Bi₃V₃N₈ [No. 6] was studied in LAK, where its theoretical smallest direct gap equals 1.090 eV.